DFT results

| formula | system | functional | remark | result |
|---|---|---|---|---|
| ligand redistribution MoOF₄(g) + Al(CH₃)₃(g) → MoO(CH₃)F₃(g) + Al(CH₃)₂F(g) | - | ωB97M-V//ωB97X-D3(BJ) | not checked against measurements | heat of reaction ΔH at 298 K -84.2 kJ/mol; ΔG of reaction at 100 °C and 1 bar -90.9 kJ/mol; ΔG of reaction at 200 °C and 1 bar -93.2 kJ/mol; ΔG of reaction at 300 °C and 1 bar -95.5 kJ/mol; ΔG of reaction at 400 °C and 1 bar -97.8 kJ/mol |
| the gas-phase reaction La(NEtMe)3 + H2O → La(NEtMe)2(OH) + HNEtMe | - | ωB97M-V//PBE0-D3(BJ) | not checked against measurements | heat of reaction at 298 K (ΔH, negative if exothermic) -77.2 kJ/mol; reaction Gibbs energy, ΔrG, at T = 298 K and p = 1 bar -91 kJ/mol; reaction Gibbs energy, ΔrG, at T = 500 K and p = 1 bar -102 kJ/mol; reaction Gibbs energy, ΔrG, at T = 700 K and p = 1 bar -113 kJ/mol |
| the gas-phase reaction SiBr(CH3)3 → SiBr(CH3)2 + CH3 | - | r2SCAN+rVV10//PBE0-D3(BJ) | not checked against measurements | ΔH_rxn at 298 K 356.4 kJ/mol |
| gas-phase conversion of ZrF₄ to Zr(CH₃O)F₃ via protonolysis by CH₃OH with release of HF | - | PBE0-D3(BJ)//ωB97X-D3(BJ) | the same calculation in ωB97M-V missed its lab check on transition metals' reaction enthalpies | heat of reaction ΔH at 298 K 27.2 kJ/mol |
| gas-phase reaction N2 → 2 N | - | rev-vdW-DF2//PBE0-D3(BJ) | not checked against measurements | ΔH_rxn at 298 K 983.6 kJ/mol |
| gas-phase reaction Ru(CH3)Cp(CO)2 → Ru(CH3)Cp(CO) + CO | - | PBE0-D3(BJ) | the same calculation in ωB97M-V missed its lab check | ΔH_rxn at 298 K 223.2 kJ/mol; reaction entropy ΔS at T = 298 K and p = 1 bar 168 J/(mol K) |
| gas-phase reaction Al(CH3)3 + B(OH)(OSiH3)2 → Al(OB(OSiH3)2)(CH3)2 + CH4 | second reactant: a molecular model of boron's hydroxyl; surface modeled: silica | r2SCAN-D4//ωB97X-D3(BJ) | not checked against measurements; the new group bends back onto the metal, which a surface may not allow | heat of reaction ΔH at 298 K -167.2 kJ/mol |
| vapor-phase SiH₂ insertion into a bond of Ti(CH₃)Cl₃ producing Ti(SiH₂CH₃)Cl₃ | - | r2SCAN-D4//ωB97X-D3(BJ) | the same calculation in ωB97M-V missed its lab check on transition metals' reaction enthalpies | heat of reaction ΔH at 298 K -239.1 kJ/mol |
| gas-phase reaction SiHCl3 + H2O → SiCl3(OH) + H2 | - | PBE0-D3(BJ) | - | heat of reaction at 298 K (ΔH, negative if exothermic) -86.8 kJ/mol; reaction entropy ΔSr (298 K, 1 bar) -21 J/(mol K) |
| gas-phase reaction AlH2(CF3) → AlH + CHF3 | - | CCSD(T)//PBE0-D3(BJ) | not checked against measurements | heat of reaction at 298 K (ΔH, negative if exothermic) 84.8 kJ/mol |
| the gas-phase reaction SiH2(NMe2)2 → Si(NMe2)2 + H2 | - | PBE0-D3(BJ) | - | heat of reaction at 298 K (ΔH, negative if exothermic) 141.2 kJ/mol; reaction entropy ΔSr (298 K, 1 bar) 112 J/(mol K) |
| oxidative addition Co(CO)₃(g) + HI(g) → CoHI(CO)₃(g) | - | CCSD(T)//ωB97X-D3(BJ) | the same calculation in ωB97M-V missed its lab check on transition metals' reaction enthalpies; a large T1 diagnostic; the path may end in a higher isomer of the product | heat of reaction ΔH at 298 K -121.9 kJ/mol |
| gas-phase reaction GaEt → GaH + C2H4 | - | CCSD(T)//PBE0-D3(BJ) | not checked against measurements | heat of reaction at 298 K (ΔH, negative if exothermic) 112.9 kJ/mol |
| gas-phase reaction Al(C2H5)2(EtCp) → Al(cyclo[C(CH2)CHCHCHCH])(C2H5)2 + CH3 | - | ωB97M(2)//PBE0-D3(BJ) | not checked against measurements | ΔH_rxn at 298 K 325.9 kJ/mol |
| gas-phase ligand exchange SiH2Cl2 + SiH2Cl2 → SiHCl3 + SiH3Cl | - | r2SCAN-D4//ωB97X-D3(BJ) | not checked against measurements | heat of reaction ΔH at 298 K -0.5 kJ/mol |
| gas-phase reaction Al(N(CH3)2)2Cl → Al(N(CH3)2)Cl + N(CH3)2 | - | RPBE//PBE0-D3(BJ) | not checked against measurements | ΔH_rxn at 298 K 309.3 kJ/mol |
| Al(CH₂)(CH₃)₂ + H₂ abstraction channel of the gas-phase H + Al(CH₃)₃ reaction | - | PBE0-D3(BJ)//ωB97X-D3(BJ) | - | heat of reaction ΔH at 298 K -16.0 kJ/mol |
| homogeneous gas-phase silylation step ZrCl₄ + SiH₄ → Zr(SiH₃)Cl₃ + HCl | - | ωB97M-V//ωB97X-D3(BJ) | not checked against measurements | heat of reaction ΔH at 298 K 198.8 kJ/mol; ΔG of reaction at 100 °C and 1 bar 190.3 kJ/mol; ΔG of reaction at 200 °C and 1 bar 188.3 kJ/mol; ΔG of reaction at 300 °C and 1 bar 186.2 kJ/mol; ΔG of reaction at 400 °C and 1 bar 184.0 kJ/mol |
| gas-phase reaction H2O + Si(NH2)(OSiH3)3 → NH3 + Si(OH)(OSiH3)3 | second reactant: a molecular model of an amino group on oxide; surface modeled: silicon oxynitride | ωB97M-V//ωB97X-D3(BJ) | not checked against measurements | heat of reaction ΔH at 298 K -42.6 kJ/mol; ΔG of reaction at 100 °C and 1 bar -43.4 kJ/mol; ΔG of reaction at 200 °C and 1 bar -43.2 kJ/mol; ΔG of reaction at 300 °C and 1 bar -42.9 kJ/mol; ΔG of reaction at 400 °C and 1 bar -42.5 kJ/mol |
| the gas-phase reaction Al(MeCp)I2 → AlHI2 + cyclo[C(CH2)CHCHCHCH] | - | ωB97M-V//PBE0-D3(BJ) | not checked against measurements | ΔH_rxn at 298 K 213.5 kJ/mol |
| gas-phase reaction WO2Cl2 + H2O → WO2Cl(OH) + HCl | - | ωB97M(2)//PBE0-D3(BJ) | not checked against measurements | heat of reaction at 298 K (ΔH, negative if exothermic) 18.1 kJ/mol |
| gas-phase reaction Zr(NEt2)(OMe)3 → Zr(NHEt)(OMe)3 + C2H4 | - | ωB97M(2)//PBE0-D3(BJ) | not checked against measurements | heat of reaction at 298 K (ΔH, negative if exothermic) 81.8 kJ/mol |
| the gas-phase reaction Al(hfac)I2 → Al(hfac)I + I | hfac: hexafluoroacetylacetonate | PBE0-D3(BJ) | not checked against measurements | ΔH_rxn at 298 K 277.1 kJ/mol; reaction entropy ΔS at T = 298 K and p = 1 bar 133 J/(mol K) |
| gas-phase reaction SiH3OCH(CH2N(CH3)2)(CH3) → CH3N(CH2)CH3 + SiH3OCHCH3 | - | ωB97M-V//PBE0-D3(BJ) in PySCF | not checked against measurements | ΔH_rxn at 298 K 334.5 kJ/mol |
| gas-phase reaction cyclo[CH2CH2CH2CH2CH2CH2CHCH] → cyclo[CH2CH2CH2CHCHCH2CHCH] + H2 | - | rev-vdW-DF2//PBE0-D3(BJ) | not checked against measurements | ΔH_rxn at 298 K 96.1 kJ/mol |
| gas-phase reaction Al(OtBu)3 + H2S → Al(OtBu)2(SH) + tBuOH | - | ωB97M(2)//PBE0-D3(BJ) | not checked against measurements | heat of reaction at 298 K (ΔH, negative if exothermic) 28.2 kJ/mol |
| gas-phase reaction GaH2(OEt) → GaH2(OH) + C2H4 | - | PBE0-D3(BJ) | not checked against measurements | heat of reaction at 298 K (ΔH, negative if exothermic) 65.9 kJ/mol; reaction entropy ΔSr (298 K, 1 bar) 145 J/(mol K) |
| the gas-phase reaction Rh(Me-amd)(C2H4)2 + H2 → RhH(C2H4)2 + HMe-amd | Me-amd: N,N'-dimethylacetamidinato | r2SCAN-D4//PBE0-D3(BJ) | not checked against measurements | heat of reaction at 298 K (ΔH, negative if exothermic) 94.9 kJ/mol |
| gas-phase reaction Al(N(CH3)2)Cl2 → Al(N(CH3)2)Cl + Cl | - | CCSD(T)//PBE0-D3(BJ) | not checked against measurements | ΔH_rxn at 298 K 492.0 kJ/mol |
| gas-phase reaction CH3C(O)CHO → OCHCO + CH3 | - | CCSD(T)//PBE0-D3(BJ) | not checked against measurements | ΔH_rxn at 298 K 350.6 kJ/mol |
| vapor-phase SiH₂ insertion into a bond of Al(CH₃)₂Cl producing Al(SiH₂CH₃)(CH₃)Cl | - | PW6B95-D3(BJ)//ωB97X-D3(BJ) | - | heat of reaction ΔH at 298 K -225.1 kJ/mol |
| gas-phase reaction AlMe2(iBu) → AlHMe2 + Me2C=CH2 | - | PBE0-D3(BJ) | not checked against measurements | heat of reaction at 298 K (ΔH, negative if exothermic) 112.6 kJ/mol; reaction entropy ΔSr (298 K, 1 bar) 158 J/(mol K) |